According to PBEsol, Al5As3PSb in No. 44 has a G_Hill of 37.77 GPa, an isotropic Young's modulus in the Voigt–Reuss–Hill (VRH) scheme of 96.11 GPa, a Poisson's ratio (Voigt–Reuss–Hill average) of 0.272, a calculated Vickers hardness (empirical relation) of 5.704 GPa and a polycrystalline longitudinal sound velocity of 5.773 km/s. According to MACE-MPA-0 (machine-learned potential), the lead tin selenide PbSn4Se5 in No. 166 has a G_Hill of 20.13 GPa, an isotropic Young's modulus in the Voigt–Reuss–Hill (VRH) scheme of 52.79 GPa, a C11 of 72.91 GPa, a C12 of 28.00 GPa, a C13 of 39.38 GPa and a C33 of 60.26 GPa.